First-principles data

Q: What does transition-state theory on r2SCAN+rVV10 (no better than guessing on published processes) give for the initial uptake of tetrakis(dimethylamido)hafnium after the inhibitor butyl(dimethylamino)dimethylsilane (100 Pa; a layer with a one-molecule gap in each cell wherever it stays) on bare W(110) versus amorphous Si₃N₄ with 4.3 NH₂ and 4.3 NH per nm² (precursor at 10 Pa) (remark: this method missed its lab check on sticking probabilities; first steps on ideal surfaces, not a film's selectivity; one patch of a glass that a learned potential made; the limits are for a further step that takes 1 s or no time; the slab has a lower form; this approach missed its lab check on selectivity; uptake on W(110) is rough)?
A: The lower bound on the uptake rate on W(110) relative to that on Si₃N₄ at 250 °C, as log10 is -4.5, the lower bound on the uptake rate on W(110) relative to that on Si₃N₄ at 350 °C, as log10 is -5.0, the orders of magnitude by which uptake on W(110) is faster than on Si₃N₄ at 250 °C, upper limit is -2.5 and the orders of magnitude by which uptake on W(110) is faster than on Si₃N₄ at 350 °C, upper limit is -2.1.